Computed values

We ran PBE on Mo substituting for Sb in NaLiSbNbO6 (R3) (1 in 4) (remark: doubtful) and found that its substitutional energy is -1.82 eV. We ran PBEsol on P replacing Si (PSi) (next to 4 Mo, 5 Si and 1 W) in WMo₂Si₆ (C222, #21) (1 in 24) and found that its substitutional energy is 1.05 eV. When Ge replacing Ga (GeGa) (site 1 of 3) in ordered Ga₁.₅Al₀.₅O₃ (R3, #146) (1 in 12) is calculated with MACE-MPA-0 (machine-learned potential), the substitutional energy is 1.08 eV. When Au replacing Ir (Au_Ir) (site 2 of 2) in VIr₃ (I4/mmm, #139) (1 in 24) is calculated with LDA (remark: doubtful: it includes the strain energy of another functional's geometry), the substitutional energy is 1.13 eV. We ran PBEsol on Cd replacing Mg (CdMg) in Ca₂Mg₃In (R3̄m, #166) (1 in 12) and found that its substitutional energy is -0.39 eV. When La substituting for Sr in SrGe2 (P-3m1) (1 in 9) is calculated with r2SCAN (remark: doubtful: it includes the strain energy of another functional's geometry), the substitutional energy is -0.11 eV. When Si replacing Ge (SiGe) in β-germanium(IV) nitride (P6₃/m, #176) (1 in 12) is calculated with PBEsol, the substitutional energy is -2.39 eV. When Sn replacing Sb (SnSb) in ordered AlSb₀.₂₅As₀.₇₅ (P4̄3m, #215) (1 in 4) is calculated with PBEsol (remark: doubtful), the substitutional energy is 1.45 eV. When Li replacing Pb (LiPb) (site 1 of 2) in Pb₄SnSe₅ (C2/m, #12) (1 in 12) is calculated with RPBE (remark: doubtful: it includes the strain energy of another functional's geometry), the substitutional energy is -0.44 eV. When P replacing O (PO) (next to 2 Ti) in Ba₂NbTiO₆ (P4/mmm, #123) (1 in 24) is calculated with MACE-MPA-0 (machine-learned potential), the substitutional energy is 5.98 eV. We ran PET-OMat-S+D3(BJ) (machine-learned potential) on Ge replacing In (GeIn) in ScZnInO₄ (R3m, #160) (1 in 4) and found that its substitutional energy is 1.31 eV. When P replacing S (PS) in CdMgSSe (Pmm2, #25) (1 in 8) is calculated with PBEsol, the substitutional energy is 2.83 eV. We ran LDA on S replacing N (SN) in In₄NPAs₂ (P1, #1) (1 in 4) (remark: doubtful: it includes the strain energy of another functional's geometry) and found that its substitutional energy is -1.59 eV. When a substitutional Hf atom (HfW) in wolfram (1 in 32) is calculated with PBE, the substitutional energy is -0.16 eV. When P replacing S (PS) in LiScS₂ (R3̄m, #166) (1 in 14) is calculated with PBE, the substitutional energy is 3.03 eV. When Cl replacing Se (ClSe) in ordered HfSe₀.₅Te₁.₅ (P3m1, #156) (1 in 4) is calculated with optB88-vdW (remark: doubtful: it includes the strain energy of another functional's geometry), the substitutional energy is -0.62 eV. When As replacing Se (AsSe) in NbMoS₃Se (P3m1, #156) (1 in 4) is calculated with PBE+D3(BJ), the substitutional energy is 1.52 eV. When Sn substituting for In in CuPt-ordered InGaSb2 (R3m) (1 in 7) is calculated with PET-OMAD-S (machine-learned potential), the substitutional energy is 0.18 eV. We ran PBE on Cl replacing S (ClS) in ordered CdS₀.₅Se₀.₅ (P3m1, #156) (1 in 9) and found that its substitutional energy is 0.28 eV. When Sb substituting for As in In2AsP (P-4m2) (1 in 8) is calculated with PET-OMAD-S (machine-learned potential), the substitutional energy is 0.45 eV. We ran PBEsol on B substituting for N in WN (P63mc) (1 in 18) and found that its substitutional energy is 1.44 eV. We ran PBE on Sn replacing As (SnAs) in silver orthoarsenate (P4̄3n, #218) (1 in 4) and found that its substitutional energy is 0.98 eV. We ran PBEsol on Se substituting for S in Sn2STe (R-3m) (1 in 7) and found that its substitutional energy is 0.02 eV. We ran optB86b-vdW on Si replacing Sb (SiSb) in ordered GaAs₀.₅Sb₀.₅ (P3m1, #156) (1 in 9) (remark: doubtful: it includes the strain energy of another functional's geometry) and found that its substitutional energy is 0.45 eV.